DFT results

When a surface Hf atom (bonded to 6 O, and to O of the adsorbate; 1.6 Å below the adsorbate-free surface's top heavy atom; one of 2 alike) beside the adsorbed product of the step O-Ti(OiPr)3* + H2O → O-Ti(OH)(OiPr)2* + iPrOH (earlier: Ti(OiPr)4 binds at O-H and loses OiPr as iPrOH) on hydroxylated monoclinic HfO2(-111), with 2.3 terminal OH and 2.3 bridging OH per nm² (coverage 0.76 per nm²) is calculated with HSE06 ΔSCF on r2SCAN+rVV10 geometries (remark: its lab check passed, but had no case like this; its calibration, in a metal, may not carry over; the product may have lower forms; less sure for a transition metal in a compound), the core-level Hf 4f7/2 binding energy (from the vacuum level of the adsorbate-free surface, calibrated to one measured line) is 21.46 eV.